TlAl3Te5 in No. 4 by Boltzmann equation in r2SCAN => share of the lattice thermal conductivity that is tunnelling between modes in r2SCAN at 300 K 30 %, ratio of the best direction's lattice thermal conductivity to the worst's at 300 K by the Boltzmann equation in r2SCAN 2.46, lattice thermal conductivity in its worst direction at 300 K by the Boltzmann equation in r2SCAN 0.20 W/(m K), mean width of the phonons, as a share of their frequency, in r2SCAN at 300 K 5.5 %, mean lattice thermal conductivity at 300 K by the Boltzmann equation in r2SCAN 0.36 W/(m K)
tricalcium dinitride in No. 167 by Boltzmann equation in r2SCAN => share of the lattice thermal conductivity that is tunnelling between modes in r2SCAN at 300 K 6.00 %, ratio of the best direction's lattice thermal conductivity to the worst's at 300 K by the Boltzmann equation in r2SCAN 1.18, lattice thermal conductivity in its worst direction at 300 K by the Boltzmann equation in r2SCAN 6.96 W/(m K), mean width of the phonons, as a share of their frequency, in r2SCAN at 300 K 1.9 %, mean lattice thermal conductivity at 300 K by the Boltzmann equation in r2SCAN 7.38 W/(m K)